DFT results

Zr3SnS8 [Cm] by r2SCAN+D3(BJ) => energy of mixing from SnS2 and ZrS2 in the P63mc structure 33.00 meV/atom